Calculated properties

wurtzite AlN, phosphorus dopant on a nitrogen site (P$_{\mathrm{N}}$), q = +3, S = 1/2, approximately C1 symmetry by PBEsol on HSE06 geometries (remark: a lower, rearranged state exists) => sum of Al atomic spin populations 0.15 electrons, sum of N atomic spin populations 0.39 electrons, sum of P atomic spin populations 0.46 electrons
theta-Al$_2$O$_3$, nitrogen dopant on an oxygen site (N$_{\mathrm{O}}$), q = +2, S = 1/2, 3-fold coordinated O site with a mean Al–O distance of 1.83 Å, approximate C1 symmetry by DD-PBE0 on HSE06 geometries => sum of Al atomic spin populations 0.01 electrons, sum of N atomic spin populations 0.73 electrons, sum of O atomic spin populations 0.26 electrons